When MgSnCS (space group R3m) is calculated with DFT-PBEsol, the density is 3.858 g/cm3, the average nearest-neighbor distance ⟨dNN⟩ is 2.212 Å, the lattice parameter a is 3.785 Å, the lattice constant c is 19.48 Å and the average S-site bond length (4 nearest neighbors) is 2.629 Å.

We ran DFT-PBEsol on Zn₂Mg₅O₇ (space group C2/m) and found that its harmonic mean of the directional hole effective masses is 2.149 m0.

We ran BLYP on MoV₂NbS₆ (space group R3) ((0001) plane strained biaxially by +0.5%) (remark: doubtful: it relaxed to a cell whose proportions differ from the given one's by over 8%) and found that its net spin moment is 0.28 μB/atom.

When ordered CsPbCl₁.₅I₁.₅ (space group P4̄m2) is calculated with MACE-MPA-0 (machine-learned potential), the atomic volume is 45.7 Å3/atom.